DFT (r2SCAN) gives an In atom (with a share of the trapped electrons; neighbours O at 2.13, 2.14, 2.18 and 2.19 Å; nearest metal Ga at 2.66 Å; 2.27 Å from the defect) at an O vacancy holding one H (charge -1; as H on metal; the missing O was bonded to 1 In and 2 Ga; nearest metals Ga at 1.6 Å, Ga at 1.8 Å, In at 2.3 Å, Zn at 3.2 Å and Zn at 3.2 Å) in low-density non-crystalline InGaZnO4 (mass density 4.75 g/cm³) (remark: such values missed their lab check, which had only other elements; a learned potential made the glass; metals trap two of the electrons, and in HSE06 such forms are almost never as stable as charge +1) a C_Q(¹¹⁵In) of 237 MHz and an electric field gradient asymmetry parameter of 0.18.